Calculated properties

Crystal	Symmetry	System	Method	Result
tetragonal Ir4Os4Ru	I4/mmm	-	DFT-PBE	volume 14.3 Å³ per atom
orthorhombic VTiO4	P212121	-	r2SCAN+U	volume 9.1 Å³ per atom
rhombohedral AlW3Hf2	R-3m	-	DFT-r2SCAN	net moment 0.00 μB per atom
orthorhombic BiRhPr	Pnma	-	DFT-PBE	volume 24.5 Å³ per atom
GaHfTaO6	P312	-	r2SCAN+rVV10	calculated band gap 3.98 eV
BPS3	P213	-	DD-r2SCANH	excess of the least direct gap over the band gap by DD-r2SCANH 0.04 eV
VCr4	I4/m	no spin	DFT-PBE	density 7.25 g/cm³; cohesive energy 4.42 eV/atom; states at Fermi level 0.53 per eV per atom
orthorhombic V2MgO3	Immm	-	r2SCAN+U	density 4.90 g/cm³; energy above competing phases 9 meV/atom